First-principles data

When the band of the antisymmetric deformation of CH3 bonded to Mo and Si (mixed with the umbrella of CH3 bonded to Mo and Si; the lower in wavenumber of 2 such; one mode per cell) at the reacting site after the step SiMe3(NMe2) → SiMe3* + NMe2* on bare Mo(110) (1.1 nm² cell) is calculated with GGA-PBEsol (remark: such values missed their lab check in r2SCAN+rVV10; the product may have lower forms), the harmonic wavenumber is 1226 cm-1.
When an In atom (bonded to 6 O; 2.54 Å from the defect) at interstitial H (charge -1; as a hydroxyl; nearest metals Zn at 2.4 Å, In at 2.4 Å, Zn at 2.4 Å, In at 2.5 Å and Zn at 2.9 Å) in amorphous In-Ga-Zn oxide (In:Ga:Zn = 5:1:6) is calculated with r2SCAN meta-GGA (remark: not checked against measurements; a learned potential made the glass; the structure isn't a minimum in HSE06; it may ionize in a larger cell; metals trap two of the electrons, and in HSE06 such forms are almost never as stable as charge +1; without the cell's charged background, about 0.2 eV higher per unit of positive charge; with the core hole its sign may differ), the initial-state In 1s binding-energy shift (relative to its element's mean in the defect-free film) is -0.06 eV and the initial-state In 1s binding-energy shift (relative to the same atom without the defect) is 0.21 eV.
We ran r2SCAN meta-GGA on Pb-substituted 4H-SiC (P63mc, dopant concentration 7.6×10²⁰ cm⁻³, 1.56% of C positions) (neutral dopant in a periodic supercell, hexagonal site with 4 Si neighbors, undoped r2SCAN lattice parameters, 3m site symmetry, without SOC) (remark: not checked against measurements; another form is close in energy, and other methods may prefer it) and found that its shift on doping of the lowest level into which the valence band edge splits is -0.136 eV, its spectral weight of the lowest level into which the valence band edge splits is 82 %, its shift on doping of the second-lowest level into which the valence band edge splits is 1.130 eV and its spectral weight of the second-lowest level into which the valence band edge splits is 13 %.
We ran r²SCAN on HSE06 geometries on ruthenium at an interstitial site (Ru_i) in wurtzite gallium(III) nitride (charge +1, spin 1/2, about Cs symmetry, nucleus: N with 4 Ga at 1.92 to 2.03 Å and 1 Ru at 2.50 Å, 2.5 Å from the atom with the most spin) (remark: this charge is never the stable one; in a test radical the isotropic part was over 25% off the all-electron value) and found that its isotropic ¹⁴N hyperfine coupling a is 70.2 MHz and its axial ¹⁴N hyperfine coupling b (A∥ = a + 2b) is 5.74 MHz.
We ran HSE06 hybrid DFT on La on Zr's site next to Ti on Zr's site in monoclinic ZrO2 (P21/c) (charge 0, spin 1/2, about C1 symmetry, nucleus: Ti with 6 O at 1.85 to 2.14 Å, part of the defect, 2.89 Å from the atom with the most spin) (remark: not checked against measurements; a lower, rearranged state exists) and found that its quadrupole coupling eQVzz/h of ⁴⁷Ti is -16.9 MHz and its field-gradient asymmetry η is 0.63.
When an In adatom on Zr(0001) is calculated with GGA-PBEsol (remark: the same calculation in r2SCAN+rVV10 missed its lab check on metal adatoms), the adsorption energy from the free atom (negative if bound) is -3.203 eV.
We ran HSE06 on r²SCAN geometries on an O atom (bonded to 3 Ga; 2.09 Å from the defect) at interstitial H (charge -1; as a hydroxyl; nearest metals Ga at 2.3 Å, Ga at 2.7 Å, Ga at 2.7 Å, Ga at 2.7 Å and In at 2.8 Å) in indium gallium oxide (amorphous, 1 In per 5 Ga) (remark: such values missed their lab check; a learned potential made the glass; metals trap two of the electrons, and in HSE06 such forms are almost never as stable as charge +1; includes a lasting rearrangement of the glass) and found that its quadrupole coupling C_Q of ¹⁷O is 5.19 MHz.
We ran PBE0-D3(BJ) on r²SCAN+rVV10 geometries on the reaction S-S + HBr → S-Br + H-S of one molecule with one S-S bond in GeS2 with an amorphous structure (at one 2.06 Å bond picked for a low product, with the attacked S bonded to 1 S and 1 Ge, and the leaving S to 1 S and 1 Ge at an angle of 114° to the bond) (remark: barely checked against measurements; a learned potential made the glass; probably about 0.2 eV too low, to judge by coupled cluster on molecules) and found that its transition-state energy (relative to the free gas and the empty glass) is 1.34 eV and its activation barrier (from the molecule's lowest state beside the bond) is 1.87 eV.
We ran r2SCAN meta-GGA on a vacant zinc site neighboring hydrogen at an interstitial site (Va_Zn–H_i) in sphalerite (zinc sulphide) (charge -1, C3v symmetry, local vibrational mode: the highest of 3, mainly a stretch of S-H) and found that its isotope shift of the harmonic wavenumber (D in place of the defect's H) is -704.6 cm-1, its harmonic H/D wavenumber ratio (D in place of the defect's H) is 1.392 and its isotope shift of the harmonic wavenumber (³⁴S in place of ³²S at an S 1.36 Å from the defect's H) is -2.2 cm-1.
When the etch step (*O)3SiF + HF(g) → (*O)2SiF2 + *OH (HF breaking the Si-O back bond; biaxially strained by +4%) on α-cristobalite SiO2(101) with 4.9 single silanols per nm² (1.76 nm² cell) is calculated with RPBE//r²SCAN+rVV10 (remark: not checked against measurements), the adsorption energy before reaction (negative if bound) is -0.42 eV, the reaction energy (from the separated reactants to the product) is 0.23 eV and the reaction energy (from the separated reactants to the product, at the best site found) is 0.02 eV.
When an O atom (neighbours Ga at 1.83 Å (which has 5 O), Ga at 1.89 Å (5 O), In at 2.24 Å (6 O)) in In-Ga-Zn oxide (amorphous, 1:2:1 metal atomic ratio) (no defects, quench #8, broadening = 1 eV, energy calibrated to expt. ZnO peak) is calculated with r²SCAN with a full core hole (remark: such values missed their lab check; a learned potential made the glass), the onset of the O K-edge absorption (where the cross-section reaches 0.25 Mb) is 532.39 eV, the centroid of the O K-edge absorption (over 528 to 548 eV) is 538.48 eV, the peak energy of the O K-edge absorption (1st of 2 peaks) is 533.9 eV and the peak energy of the O K-edge absorption (2nd of 2 peaks) is 536.8 eV.
When a sulfur-for-arsenic substitution neighboring a vacant arsenic site (S_As–Va_As) in zinc-blende gallium(III) arsenide (total magnetic moment 1 μB for q = +1 and 0 μB for q = 0) is calculated with r2SCAN meta-GGA (remark: one charge is never the lowest (negative U); one vibration describes it poorly; from an extrapolated curve; such values missed their lab check), the Huang Rhys factor (charge +1, from the geometry of charge 0) is 45.
We ran PBE0-D3(BJ)/SMD//B3LYP-D4 on water-induced Sn–N bond breaking at an oxidized tin nitride surface under aqueous conditions (cluster model: SnF3-NHSn(OH)3) (hydrolytic cleavage in neat water with 3 additional explicit waters) (remark: this method missed its lab check; includes the metal's uptake of water; the metal may hold too few waters; forms with a further bridge, which can be much lower, were left out) and found that its Gibbs energy of the reactant complex relative to the separated reactants (25 °C) is -166.9 kJ/mol, its Gibbs energy of the transition state relative to the separated reactants (Sn-N breaks, 25 °C) is -81.3 kJ/mol and its Gibbs energy of the product complex relative to the separated reactants (25 °C) is -169.2 kJ/mol.
When selenium at a substitutional site neighboring fluorine at an interstitial site (Se_Si–F_i) in diamond cubic silicon (Fd-3m) (charge 0, spin 1/2, about Cs symmetry, nucleus: Si with 4 Si at 2.36 Å, 4.46 Å from the atom with the most spin, mean of 6 alike) is calculated with HSE06 hybrid DFT (remark: probably depends on the cell's size; sensitive to the k-mesh; the isotropic part lacks core polarization), the isotropic ²⁹Si hyperfine coupling a is -19.3 MHz and the axial ²⁹Si hyperfine coupling b (A∥ = a + 2b) is -0.13 MHz.
We ran optB88-vdW//rev-vdW-DF2 on cyclo[CH2CH2CH2CH2CH2] adsorbed on Al/Cu-terminated η2-CuAl(001) (axes b < c < a) (remark: the same calculation in rev-vdW-DF2 missed its lab check on binding energies) and found that its harmonic free energy of adsorption at 10 Pa (200 °C) is 0.62 eV, its harmonic free energy of adsorption at 10 Pa (300 °C) is 0.84 eV and its harmonic free energy of adsorption at 10 Pa (400 °C) is 1.07 eV.
We ran HSE06 ΔSCF on r²SCAN+rVV10 geometries on a B atom (in BClH3N2; bonded to N and Cl, and to N of the surface) of the adsorbed product of the step N-BCl2* + N2H4 → N-BCl(NHNH2)* + HCl (earlier: BCl3 binds at N-H and loses Cl as HCl) on β-Si3N4 (0001) with surface densities of 6.0 nm⁻² for NH2 and 6.0 nm⁻² for NH (surface coverage 0.67 nm⁻²) (remark: not checked against measurements; the product may have lower forms) and found that its core-level B 1s binding-energy shift (relative to B bonded to 3 Cl in gaseous BCl3) is -4.89 eV.
When the F⁻-mediated aqueous cleavage, with NH4⁺, of the Si-Si bond of SiHF-Si on a cage edge, in a ten-atom silicon cluster model capped with H mimicking a (100) face (3 additional explicit water molecules, 1 M preassociated etchant, associative pathway) is calculated with ωB97M-V/SMD//B3LYP-D4 (remark: this method missed its lab check; no saddle was found, so a constrained structure stands in for it), the electronic energy of the first transition state relative to the separated reactants (Si-F forms) is -31.7 kJ/mol and the electronic energy of the second transition state relative to the separated reactants (Si-Si breaks) is -10.4 kJ/mol.
We ran r²SCAN+rVV10 on rescaled rev-vdW-DF2 geometries on interstitial H in the Pt(111) subsurface (2.1 H atoms/nm², lowest-energy site 2.15–4.3 Å below the surface) and found that its absorption energy (H taken from gaseous ½ H2, negative if exothermic) is 0.60 eV.
We ran RPBE on r²SCAN geometries on Ca solute in iridium dioxide (P42/mnm) (element-rich limits at μi = μi(pure element) or where a vacancy formation energy reaches zero, other compounds neglected) (remark: the same calculation in r2SCAN missed its lab check; this route is in doubt) and found that its equilibrium activation energy of diffusion by Ir vacancies, from its most stable site (Ir-rich) is 6.35 eV and its equilibrium activation energy of diffusion by Ir vacancies, from its most stable site (O-rich) is 4.53 eV.
When an O atom (bonded to 1 Al at 1.82 Å and 2 Zr at 2.09 to 2.11 Å; 0.2 Å from the defect's centre; at the interface) at an O vacancy (charge +1; spin moment 1 μB; 0.1 Å into the amorphous Al2O3 from the interface) in a stack of amorphous ZrO2 on an amorphous Al2O3 substrate is calculated with HSE06 hybrid DFT (remark: one small model of the interface; atoms move off their sites; the defect has rebonded away from its first site), the intrinsic-atomic-orbital (IAO) charge of O (ground state) is -0.83 e.
When an osmium-for-tin substitution (Os_Sn) in rutile stannic oxide (most stable configuration of each charge state) is calculated with HSE06 hybrid DFT (remark: the supercell may bias an open shell's anisotropy; not checked against measurements), the change in formation energy at a hydrostatic volume change of -1.5% (charge +1, Fermi level at the valence band top) is -88 meV, the change in formation energy at a hydrostatic volume change of +1.5% (charge +1, Fermi level at the valence band top) is 84 meV, the change in formation energy at -2% biaxial strain in the (001) plane (charge +1, Fermi level at the valence band top) is -160 meV, the change in formation energy at +2% biaxial strain in the (001) plane (charge +1, Fermi level at the valence band top) is 128 meV, the change in formation energy at -1% strain under uniaxial stress along [100] (charge +1, Fermi level at the valence band top) is -18 meV and the change in formation energy at +1% strain under uniaxial stress along [100] (charge +1, Fermi level at the valence band top) is 13 meV.
We ran PBEsol on r²SCAN+rVV10 geometries on a free-standing (011) film of 8 cation layers cut from polar orthorhombic (Pca21) HfO2 (polar axis c, bare) (remark: not checked against measurements; it may have no barrier to the lower form; only metastable) and found that its vacuum level at the polarization's positive face minus that at its negative face is -1.88 eV.
We ran DD-PBE0 on HSE06 geometries on a beryllium-for-gallium substitution neighboring a silicon-for-gallium substitution (Be_Ga–Si_Ga) in monoclinic gallium(III) oxide (charge +1, spin 1/2, on the Ga site with 4 O at a mean 1.84 Å and the Ga site with 4 O at a mean 1.84 Å, about Cs symmetry, nucleus: Si with 4 O at 1.64 to 1.65 Å, part of the defect, 3.22 Å from the atom with the most spin) (remark: the isotropic part lacks core polarization) and found that its isotropic ²⁹Si hyperfine coupling a is 0.77 MHz and its axial ²⁹Si hyperfine coupling b (A∥ = a + 2b) is -0.48 MHz.
When a sulfur-for-carbon substitution neighboring a vacant silicon site (S_C–Va_Si) in 4H-silicon carbide (4H polytype, charge +1, spin 3/2, on the hexagonal site of Si and the quasi-cubic site of C, about Cs symmetry, nucleus: Si with 4 C at 1.85 to 1.90 Å, 1.85 Å from the atom with the most spin, mean of 2 alike) is calculated with DD-PBE0 on HSE06 geometries (remark: a state with opposed spins is lower; the ground state is unsure), the net spin on the atom (in its Voronoi cell) is 0.013 electrons.